Calculations on Fe2V2O7 (P-1) with r2SCAN+U yield a calculated E_g^dir of 1.09 eV.

With r2SCAN, we obtain for wolframite-type scandium tantalate a calculated E_g^dir of 4.66 eV.

Calculations on Br3CdCu (Cc) with r2SCAN+rVV10 yield a calculated E_g^dir of 1.17 eV.

With HSE06, we obtain for AgI2Na (R-3m) a calculated E_g^dir of 3.47 eV.